Simulation summary

AlScIn2N4 [R-3m] | r2SCAN meta-GGA | theoretical density 6.579 g/cc | mean distance to the closest neighbouring atom 2.211 Å | a 3.174 Å | lattice parameter c 31.04 Å | ⟨d⟩ from the Al site to its 6 NNs 2.136 Å